Simulation summary

silver bismuth aluminum selenide (Ag$_2$BiAlSe$_4$) (space group Pmn2$_1$, No. 31); DFT-HSE06; theoretical minimum direct band gap: 1.84 eV; theoretical band gap in the presence of spin-orbit coupling: 1.21 eV; theoretical E$_g$^dir (with SOC): 1.38 eV